Simulation summary

| crystal | symmetry | method | E_inv (G0W0, negative for inverted bands) [eV] | energy margin of the topological classification (G0W0) [eV] |
|---|---|---|---|---|
| GeMgNi | No. 62 | G₀W₀@HSE06 with spin-orbit coupling | -0.36 | 0.36 |
| As4GeHg2Si | No. 82 | G₀W₀@HSE06 with spin-orbit coupling | -0.01 | 0.01 |
| GeHgSe | No. 11 | G₀W₀@HSE06 with spin-orbit coupling | 0.25 | 0.25 |
| rhombohedral Sb2Te3 | No. 166 | G₀W₀@HSE06 with spin-orbit coupling | 0.14 | 0.14 |
| AsLaTe | No. 62 | G₀W₀@HSE06 with spin-orbit coupling | 0.62 | 0.62 |
| Si | - | G₀W₀@HSE06 with spin-orbit coupling | 3.55 | 3.55 |
| SnGe | F-43m | G₀W₀@HSE06 with spin-orbit coupling | -0.22 | 0.22 |
| Pb3SnTe4 | Pm-3m | G₀W₀@HSE06 with spin-orbit coupling | -0.15 | 0.15 |
| In2SeSn | No. 122 | G₀W₀@HSE06 with spin-orbit coupling | 0.06 | 0.06 |
| CdIn4P4Se | No. 82 | G₀W₀@HSE06 with spin-orbit coupling | 1.44 | 1.44 |
| Ga8SbAs7 | F-43m | G₀W₀@HSE06 with spin-orbit coupling | 1.06 | 1.06 |
| MgN3Nb2 | No. 193 | G₀W₀@HSE06 with spin-orbit coupling | -0.21 | 0.14 |